We ran r2SCAN+D4 on AsPSe3 (space group P21/c) and found that its enthalpy of formation is -0.10 eV/atom.
When orthorhombic HfIn (space group No. 63) is calculated with r²SCAN, the enthalpy of formation is -0.20 eV/atom.
We ran r²SCAN on tetragonal AlO32Ti15 (space group No. 119) and found that its enthalpy of formation is -3.27 eV/atom.
When monoclinic InNb8O16Sr3 (space group No. 11) is calculated with r²SCAN, the enthalpy of formation is -2.73 eV/atom.
When orthorhombic Ba2Cs2Nb2O10Ti (space group No. 38) is calculated with r²SCAN, the enthalpy of formation is -3.00 eV/atom.
When cubic GeS (germanium monosulfide) (space group No. 198) is calculated with r2SCAN+rVV10, the enthalpy of formation is -0.23 eV/atom. As measured, GeS (Pnma) has a formation enthalpy of -69 kJ/mol (298 K).
We ran r2SCAN+rVV10 on trigonal SnI2 (tin(II) iodide) (space group No. 164) and found that its enthalpy of formation is -0.52 eV/atom. Experiment gives SnI2 (C2/m) a formation enthalpy of -149 kJ/mol, or -0.515 eV/atom (298 K).
When orthorhombic BiCu2S4Sb (space group No. 26) is calculated with r2SCAN+D4, the enthalpy of formation is -0.35 eV/atom.